First-principles data

## LuHCl (R$\bar{3}$m), r2SCAN-optimized geometry
r2SCAN+SOC results
remark: without dispersion, so weakly bound layers or chains may lie too far apart
product ρλ of resistivity and mean free path (constant mean free path, along a): 55.5 ×10⁻¹⁶ Ω m²
product ρλ of resistivity and mean free path (constant mean free path, along c): 1320 ×10⁻¹⁶ Ω m²
product ρλ of resistivity and mean free path (constant mean free path, from the conductivity's mean over directions): 81.6 ×10⁻¹⁶ Ω m²

## W_4/1T-PtSe$_{2}$ (monolayer), lowest-energy isomer identified, without surface reaction
r2SCAN+rVV10 results
remark: this method missed its lab check; rests on an intact structure that is metastable against reacting with the surface
energy per atom relative to the bulk metal: 3.68 eV
binding energy per atom against free atoms (positive if bound): 4.67 eV
energy to split into adsorbed clusters of 2 and 2 atoms: 5.06 eV